First-principles data

Task: estimate the LDA on r2SCAN+rVV10 geometries result for an isolated slab with 6 metal-atom layers built from bulk ferroelectric Pca21 Hf0.5Zr0.5O2 in the (001) orientation (polar axis c, Hf and Zr in alternate planes, bare, faces named by its polarization as cut) (remark: not checked against measurements; the film left that phase as it relaxed, and what it became depends on the search).
Answer: vacuum-level shift on going from the negatively to the positively polarised face 0.00 eV

Task: estimate the LDA on r2SCAN+rVV10 geometries result for an isolated slab with 8 metal-atom layers built from bulk ferroelectric Pca21 HfO2 in the (101) orientation (polar axis c, with 1 × (O added as a peroxide) on each face per 36 Å² cell) (remark: not checked against measurements; it may have no barrier to the lower form; only metastable).
Answer: vacuum-level shift on going from the negatively to the positively polarised face -2.70 eV